DFT results

1. CoIn2La6Ru (Fm-3m, No. 225): r2SCAN DOS at EF 0.91 per eV per atom